PBEsol run on glaserite-type NaK3Se2O8 finished: K0 = 30 GPa